Formula, Case, Method, Remark, Result
O interstitial in an amorphous Ga-Zn mixed oxide (Ga:Zn = 1:2 by moles of metal), "at a site where it rests at charge 0 as a peroxide ion, with O bonded to Zn at 1.92 Å, Zn at 2.08 Å, and O bonded to Ga at 1.88 Å, Zn at 2.03 Å", HISS, "a learned potential made the glass; not checked against measurements, and a related check on crystals missed; a single hole may be bound too weakly; one site in one model; includes a lasting rearrangement of the glass", effective correlation energy U -0.56 eV
O at an interstitial site in a-In2O3, "at a site where it rests at charge 0 as a peroxide ion, with O bonded to In at 2.13 Å, In at 2.32 Å, and O bonded to In at 2.18 Å, In at 2.20 Å, In at 2.47 Å", DD-PBE0, "a learned potential made the glass; not checked against measurements, and a related check on crystals missed; a single hole may be bound too weakly; one site in one model", effective correlation energy U 0.25 eV
interstitial H atom near the interface of Al2O3 with Al0.25Ga0.75N(0001), "1.4 Å into the amorphous Al2O3 from interface 1, the Ga face, (0001), of Al0.25Ga0.75N against Al2O3, bonded to 1 H at charge +1, bonded to 1 Al + 1 Ga at charge -1", r2SCAN, one site in one model; the defect moves or rebonds away from this site; its depth differs with its charge; the same calculation in HSE06 missed its lab check, effective correlation energy U (charge 0) -0.46 eV
N_O defect in amorphous InGaZnO4, "at an O site originally bonded to Zn at 1.97 Å, Ga at 2.01 Å, In at 2.11 Å, In at 2.54 Å", DD-PBE0, "a learned potential made the glass; not checked against measurements, and a related check on crystals missed; a single hole may be bound too weakly; one site in one model", effective correlation energy U 0.28 eV
N_O in amorphous In-Ga-Zn-O (In:Ga:Zn = 5:1:3), "at an O site originally bonded to Ga at 1.88 Å, In at 2.16 Å, In at 2.18 Å, In at 2.23 Å", HSE06, "a learned potential made the glass; not checked against measurements, and a related check on crystals missed; a single hole may be bound too weakly; one site in one model", effective correlation energy U -0.10 eV
N on O's site in amorphous In-Zn oxide (In:Zn = 2:1), "at an O site originally bonded to In at 2.13 Å, In at 2.17 Å, In at 2.18 Å, In at 2.24 Å", DD-PBE0, "a learned potential made the glass; not checked against measurements, and a related check on crystals missed; a single hole may be bound too weakly; one site in one model", effective correlation energy U -0.53 eV
N on O's site in amorphous In-Ga-Zn oxide (In:Ga:Zn = 1:3:2), "at an O site originally bonded to Ga at 1.82 Å, Ga at 1.83 Å, Zn at 1.99 Å", r2SCAN, "a learned potential made the glass; not checked against measurements, and a related check on crystals missed; a single hole may be bound too weakly; one site in one model", effective correlation energy U 0.29 eV
O2_i molecule in a-In-Ga-Zn-O at an In:Ga:Zn atomic ratio of 3:1:2, "at a site beside a void where it rests at charge 0 as a triplet O2 molecule, with O bonded to no metal, and O bonded to no metal", r2SCAN, "a learned potential made the glass; not checked against measurements, and a related check on crystals missed; one site in one model; includes a lasting rearrangement of the glass; in a larger cell the conduction band may take its electrons", effective correlation energy U 0.97 eV
N on O's site in amorphous In-Zn oxide (In:Zn = 1:2), "at an O site originally bonded to Zn at 1.95 Å, Zn at 2.03 Å, In at 2.12 Å, In at 2.51 Å", HISS, "a learned potential made the glass; not checked against measurements, and a related check on crystals missed; a single hole may be bound too weakly; one site in one model; includes a lasting rearrangement of the glass", effective correlation energy U 0.68 eV
O2_i molecule in a-In-Ga-Zn-O at an In:Ga:Zn atomic ratio of 1:1:2, "at a site beside a void where it rests at charge 0 as a triplet O2 molecule, with O bonded to no metal, and O bonded to no metal", DD-PBE0, "a learned potential made the glass; not checked against measurements, and a related check on crystals missed; one site in one model", effective correlation energy U 0.85 eV
an O vacancy near the interface of Al2O3 on 4H-SiC(0001), "3.1 Å into the amorphous Al2O3 from interface 2, the C face, (000-1), of 4H-SiC against Al2O3, at a site bonded to 3 Al", HISS, one site in one model; a nearby site is lower; a lower state of another sort isn't counted; a lower structure may be missing; the same calculation in HSE06 missed its lab check, effective correlation energy U (charge +1) 0.62 eV
O2_i molecule in a-In-Ga-Zn-O at an In:Ga:Zn atomic ratio of 10:1:1, "at a site beside a void where it rests at charge 0 as a triplet O2 molecule, with O bonded to In at 2.64 Å, and O bonded to no metal", r2SCAN, "a learned potential made the glass; not checked against measurements, and a related check on crystals missed; one site in one model; includes a lasting rearrangement of the glass", effective correlation energy U -0.19 eV
an interstitial O2 molecule in amorphous In-Ga oxide (In:Ga = 1:2), "at a site beside a void where it rests at charge 0 as a triplet O2 molecule, with O bonded to no metal, and O bonded to no metal", HSE06 (relaxed in HSE06), "a learned potential made the glass; not checked against measurements, and a related check on crystals missed; one site in one model; includes a lasting rearrangement of the glass", effective correlation energy U -0.01 eV
Si on C's site near the interface of SiO2 on the polar faces of 4H-SiC, "6.4 Å into the 4H-SiC from interface 1, the Si face, (0001), of 4H-SiC against SiO2, at a site bonded to 4 Si", r2SCAN, one site in one model; the same calculation in HSE06 missed its lab check, effective correlation energy U (charge +1) 0.40 eV
O interstitial in an amorphous Ga-Zn mixed oxide (Ga:Zn = 5:1 by moles of metal), "at a site where it rests at charge 0 as a peroxide ion, with O bonded to Ga at 1.82 Å, and O bonded to Zn at 1.92 Å, Ga at 1.92 Å", DD-PBE0, "a learned potential made the glass; not checked against measurements, and a related check on crystals missed; a single hole may be bound too weakly; one site in one model", effective correlation energy U -0.39 eV
N_O in amorphous In-Ga-Zn-O (In:Ga:Zn = 2:1:2), "at an O site originally bonded to Zn at 2.01 Å, In at 2.08 Å, In at 2.19 Å, In at 2.24 Å", r2SCAN, "a learned potential made the glass; not checked against measurements, and a related check on crystals missed; a single hole may be bound too weakly; one site in one model", effective correlation energy U -0.31 eV
regular Hf atom (as a self-trapping site) near the interface of amorphous HfO2 on amorphous SiO2, "1.7 Å into the amorphous HfO2 from interface 1, at a site bonded to 6 O", r2SCAN, one site in one model; the same calculation in HSE06 missed its lab check, effective correlation energy U (charge -1) 0.42 eV
an O vacancy near the interface of amorphous Al2O3 on amorphous In3GaZn2O8, "1.2 Å into the amorphous Al2O3 from interface 1, at a site bonded to 3 Al", HSE06, one site in one model; not converged with the cell's size; a lower structure may be missing; this method missed its lab check, effective correlation energy U (charge +1) -2.62 eV
O2_i molecule in a-In-Ga-Zn-O at an In:Ga:Zn atomic ratio of 2:1:3, "at a site beside a void where it rests at charge 0 as a triplet O2 molecule, with O bonded to Zn at 2.29 Å, and O bonded to In at 2.55 Å", r2SCAN, "a learned potential made the glass; not checked against measurements, and a related check on crystals missed; one site in one model; includes a lasting rearrangement of the glass", effective correlation energy U -0.04 eV
interstitial H near the interface of Al2O3 on GaN(0001), "2.5 Å into the GaN from interface 1, the Ga face, (0001), of GaN against Al2O3, bonded to 1 N at charge +1, bonded to 2 Ga at charge -1", HISS, one site in one model; its depth differs with its charge; the same calculation in HSE06 missed its lab check, effective correlation energy U (charge 0) -2.74 eV
amorphous indium zinc oxide (5:1 In:Zn) with one O replaced by N, "at an O site originally bonded to In at 2.04 Å, In at 2.07 Å, In at 2.11 Å", DD-PBE0, "a learned potential made the glass; not checked against measurements, and a related check on crystals missed; a single hole may be bound too weakly; one site in one model", effective correlation energy U 0.05 eV
O at an interstitial site in a-Ga2O3, "at a site where it rests at charge 0 as a peroxide ion, with O bonded to Ga at 1.92 Å, Ga at 2.08 Å, and O bonded to Ga at 1.89 Å, Ga at 2.10 Å", HISS, "a learned potential made the glass; not checked against measurements, and a related check on crystals missed; a single hole may be bound too weakly; one site in one model; includes a lasting rearrangement of the glass", effective correlation energy U -0.56 eV
a Ga dangling bond (backed by three N) near the interface of SiO2 on GaN(1-100), 0.7 Å into the GaN from interface 2, r2SCAN, one site in one model; the same calculation in HSE06 failed its lab check on Si and SiC, effective correlation energy U (charge 0) 0.92 eV
O interstitial near the amorphous SiO2/amorphous InGaZnO4 interface, "1.6 Å into the amorphous SiO2 from interface 2, bonded to 2 O at charge +2, bonded to 2 Si at charge -2", TASK, one site in one model; the defect moves or rebonds away from this site; not converged with the cell's size; its depth differs with its charge; the same calculation in HSE06 missed its lab check, effective correlation energy U (charge 0) 2.37 eV